Pt2AuZn (space group P4/mmm); HSE03+SOC; density of states within about 0.4 eV of the Fermi level: 0.337 states/eV per atom
AgAl (space group #221); r2SCAN+rVV10 (remark: doubtful); density of states within about 0.4 eV of the Fermi level: 0.429 states/eV per atom
Bi2Pd (space group Fm-3m), Sb substituting for Bi, 1 in 16; r2SCAN+SOC; density of states within about 0.4 eV of the Fermi level: 0.388 states/eV per atom
HfCo2Ga (space group P63/mmc), neutral Co vacancy, 32-atom cell; PBEsol; density of states within about 0.4 eV of the Fermi level: 1.078 states/eV per atom; spin polarisation near the Fermi level: -0.95 %; net spin moment of the cell: 0.299 μB; largest spin moment on one atom: 0.443 μB
YRh7 (space group #225), palladium at the rhodium position (Pd(Rh)) (next to 12 Rh), 1 in 28; PBEsol; density of states within about 0.4 eV of the Fermi level: 1.028 states/eV per atom
SrNiAs2 (space group C2/c), P substituting for As (4-fold site), 1 in 16; HISS; density of states within about 0.4 eV of the Fermi level: 0.277 states/eV per atom
Cs2MoF6 (space group #164), neutral missing cesium atom (V(Cs)), 27-atom cell; PBEsol; density of states within about 0.4 eV of the Fermi level: 0.482 states/eV per atom; spin polarisation near the Fermi level: 99.89 %; net spin moment of the cell: 5 μB; largest spin moment on one atom: 1.003 μB
HfRu2FeC (space group #12); PBEsol; density of states within about 0.4 eV of the Fermi level: 0.509 states/eV per atom
Ag7Al (space group #2), neutral hydrogen interstitial (H(i)), 24-atom cell; PBEsol; density of states within about 0.4 eV of the Fermi level: 0.259 states/eV per atom
Rb2PdPtO4 (space group #6), neutral missing platinum atom (V(Pt)), 32-atom cell; r2SCAN-L (remark: doubtful: the average over energy may be far from the value at the Fermi level itself, and can even change the other way); density of states within about 0.4 eV of the Fermi level: 0.764 states/eV per atom
Pd4Ag5Sn3 (space group #156), arsenic at the tin position (As(Sn)) (next to 6 Ag and 6 Sn), 1 in 12; r2SCAN; density of states within about 0.4 eV of the Fermi level: 0.336 states/eV per atom
XA-type Mn2CoGa, rhenium at the manganese position (Re(Mn)) (next to 4 Co and 4 Mn), 1 in 16; GAM; density of states within about 0.4 eV of the Fermi level: 0.760 states/eV per atom; spin polarisation near the Fermi level: -29.21 %; net spin moment of the cell: 58.46 μB; largest spin moment on one atom: 3.441 μB
IrCoNiAl3 (space group #38), neutral missing cobalt atom (V(Co)), 24-atom cell; HSE06; density of states within about 0.4 eV of the Fermi level: 0.218 states/eV per atom; spin polarisation near the Fermi level: 23.26 %; net spin moment of the cell: 3.63 μB; largest spin moment on one atom: 1.422 μB
Ir4CuAl5 (space group P4/mmm), Au substituting for Cu, 1 in 4; r2SCAN; density of states within about 0.4 eV of the Fermi level: 0.223 states/eV per atom
Cr3N (space group #149), neutral helium interstitial (He(i)), 24-atom cell; rev-vdW-DF2; density of states within about 0.4 eV of the Fermi level: 0.856 states/eV per atom
PtTiNb2S8 (space group P3m1), neutral Pt-on-S antisite (site 5 of 8), 36-atom cell; GFN1-xTB (tight binding); density of states within about 0.4 eV of the Fermi level: 0.958 states/eV per atom
Pd2Si (space group #157), aluminum at the palladium position (Al(Pd)) (4-fold site), 1 in 18; PBEsol; density of states within about 0.4 eV of the Fermi level: 0.192 states/eV per atom
Cs3KNiO4 (space group #8); PBEsol; density of states within about 0.4 eV of the Fermi level: 0.642 states/eV per atom; spin polarisation near the Fermi level: -80.55 %; largest spin moment on one atom: 0.855 μB; energy of mixing from Cs4NiO4 and K4NiO4 in the C2/m structure: 6.554 meV/atom
ZrIr2Co (space group C2/m); BEEF-vdW; density of states within about 0.4 eV of the Fermi level: 1.060 states/eV per atom
SrCaPt8B2 (space group P-31m), neutral Pt-on-B antisite, 36-atom cell; HSEsol; density of states within about 0.4 eV of the Fermi level: 0.382 states/eV per atom
Ba2CuGa7 (space group #35); AM05 (remark: doubtful); density of states within about 0.4 eV of the Fermi level: 0.345 states/eV per atom
PtTe2 (space group P-3m1), Re substituting for Pt, 1 in 9; r2SCAN-L; density of states within about 0.4 eV of the Fermi level: 0.417 states/eV per atom
CaMgLa2 (space group #123); r2SCAN; density of states within about 0.4 eV of the Fermi level: 1.131 states/eV per atom
Y8ZnP3Te4 (space group R-3m), As substituting for P, 1 in 6; HSE06; density of states within about 0.4 eV of the Fermi level: 0.329 states/eV per atom